Calculated properties

α-AlF3(01-12) at its sixfold site, reaction Al(DME)* + 3 F* → Al vacancy + AlF3(DME)(g) (DME = 1,2-dimethoxyethane) at a top Al atom (originally bonded to 6 F), 1.92 nm² cell / RPBE//r2SCAN+rVV10 (remark: not checked against measurements) / ΔE_des of the etch product: 2.92 eV
fluorinated m-ZrO₂(1̄11) with 18.0 F/nm², reaction Zr(CH3)* + 3 F* → Zr vacancy + ZrF3(CH3)(g) at a top Zr atom (originally bonded to 6 F; already out on the surface, 6.4 Å from its lattice site), in a rebuilt form of the surface, 1.33 nm² cell / HSE06-D3(BJ)//r2SCAN+rVV10 (remark: not checked against measurements; includes a rearrangement of the surface; the surface has many rebuilt forms, and lower ones may exist; the surface is metastable, as it has a lower form) / ΔE_des of the etch product: 2.20 eV
six-coordinated surface site of GaF₃(011̄2), reaction Ga(OCH3)* + 2 F* → Ga vacancy + GaF2(OCH3)(g) at a top Ga atom (originally bonded to 6 F), 2.01 nm² cell / ωB97M-V//r2SCAN+rVV10 (remark: not checked against measurements; a state may be metastable) / ΔE_des of the etch product: 4.87 eV